First-principles data

When O* on Ir(211) with 5.5 pre-adsorbed O* per nm² (cell cross-section 1.82 nm^2) is calculated with RPBE//rev-vdW-DF2 (remark: the same calculation in rev-vdW-DF2 missed its lab check on clean surfaces; the search may have missed a lower arrangement of the layer; the clean surface's cell may differ in width), the change in adsorption energy from the clean surface (positive if weaker) is 1.03 eV. We ran rev-vdW-DF2 on (CH3)3CNH2 on the hfac-covered Ru(0001) surface (1.3 hfac nm⁻²) (1.59 nm² cell, hfac: hexafluoroacetylacetonate) (remark: this method missed its lab check on clean surfaces; the clean surface's cell may differ in width) and found that its change in adsorption energy from the clean surface (positive if weaker) is -0.63 eV. We ran r²SCAN+rVV10//rev-vdW-DF2 on CO2 adsorbed on Si-terminated Mo3Si(110) precovered with 17.0 O per nm² (1.35 nm² cell) (remark: the same calculation in rev-vdW-DF2 missed its lab check on clean surfaces; the surface itself rearranges; the layer rearranges into a lower form than its reference; an adsorbed state may be short-lived; the layer has a lower arrangement that the search missed; the search may have missed a lower arrangement of the layer; may include a further rebuilding of the surface; it binds differently on the clean surface) and found that its change in adsorption energy from the clean surface (positive if weaker) is 0.11 eV.